DFT results

[HSE06] NbVO₅ (space group Pnma, No. 62), Ta_Nb, 1 in 4: substitution energy = -0.80 eV
[optB86b-vdW] WNi₄ (space group C2/m, No. 12), Au_Ni, 1 in 24 (remark: doubtful: it includes the strain energy of another functional's geometry): substitution energy = 0.75 eV
[MS-PBEl] Ta₃Ru₄Al (space group P4/mmm, No. 123), Ge_Al, 1 in 4 (remark: doubtful: it includes the strain energy of another functional's geometry): substitution energy = 1.20 eV
[MACE-MPA-0 (machine-learned potential)] TaSi₂C₃ (space group Cm, No. 8), Hf_Ta (site 2 of 2), 1 in 6: substitution energy = -0.74 eV
[rMS-RPBEl] Be₂Nb₃ (space group P4/mbm, No. 127), Mo_Nb (12-fold site), 1 in 18 (remark: doubtful: it includes the strain energy of another functional's geometry): substitution energy = -0.28 eV
[r2SCAN-L] 1T-TaS₂, Cr_Ta, 1 in 9 (remark: doubtful: it includes the strain energy of another functional's geometry): substitution energy = 0.63 eV
[PBEsol] Zn3Se2Te (space group Imm2), As substituting for Se, 1 in 10: substitution energy = 1.79 eV
[PBEsol] Mg₂Cd₃S₄Te (space group I4̄m2, No. 119), Ag_Cd (next to 4 S), 1 in 15 (remark: doubtful): substitution energy = 1.79 eV